Simulation summary

amorphous oxide of In and Ga in the atomic ratio 1:2, Ga atom (bonded to 5 O; 3.15 Å from the defect) at interstitial H (charge -1; as H on metal; nearest metals Ga at 1.7 Å, In at 1.9 Å, Ga at 3.1 Å, Ga at 3.2 Å and In at 3.2 Å)
functional: HSE06 on r2SCAN geometries
remark: such values missed their lab check; a learned potential made the glass; usually not the lowest form at this charge; includes a lasting rearrangement of the glass; the sign means little, as η is near 1
quadrupole coupling C_Q of ⁷¹Ga: -8.1 MHz

hexagonal La2O3, Sb_La defect, μ_tot(q = +2) = 0 μB, μ_tot(q = +1) = 1 μB, q = +2 in a metastable atomic configuration
functional: HISS + one-dimensional multiphonon theory with HSE06 coupling
remark: one charge is never the lowest (negative U); from an extrapolated curve; other routes probably dominate; such values missed their lab check badly, and real capture can be far faster
direct multiphonon capture cross-section at 300 K (electron capture at charge +2): 9.9e-19 cm²

IrAl (space group Pm-3m), Pd diffusing by the vacancy mechanism, Al-site substitutional–vacancy pair, vacancy also on the Al site
functional: RPBE on r2SCAN geometries
remark: not checked against measurements; may not be converged with the cell's size
solute-vacancy binding energy (positive if they attract): -0.34 eV

otherwise Cl-terminated Ge(001)-(2×1), reaction SiH3Cl(g) → SiH2Cl* + H* (dissociative adsorption) at the two atoms of one dimer (bare Ge and bare Ge), cell cross-section 2.56 nm² parallel to the surface
functional: HSE06-D3(BJ)//r2SCAN+rVV10 with a ωB97M-V cluster correction
remark: r2SCAN+rVV10 missed its lab check on barriers
activation barrier (from the adsorbed state): 0.75 eV
transition-state energy (relative to the separated reactants): 0.12 eV
reverse barrier: 1.96 eV